Cu2SeSnTe3Zn [No. 8], (0 2 1) face by r2SCAN -> γ_surf 0.4 J/m²
MgZrAg [P4/nmm], (001) surface by r2SCAN -> work function 3.8 eV
rock-salt HfN [Fm-3m], (100) surface by r2SCAN -> γ_surf 1.7 J/m²
C15 ScAl2 [Fd-3m] by r2SCAN -> atomic volume 18 Å3/atom
orthorhombic LaScO3 [Pnma] by G0W0 from r2SCAN -> calculated minimum direct gap minus fundamental gap from G0W0, excluding exciton binding 0.00 eV
Pr3InO [Pm-3m] by r2SCAN (remark: 4f moments left out) -> magnetization M 0.0 μB per atom
Al4CuPd2 [No. 166] by r2SCAN+rVV10 -> bulk elastic modulus 141 GPa
Sc2BiTe [P-6m2], (10-12) surface by r2SCAN+rVV10 -> γ_surf 1.0 J/m²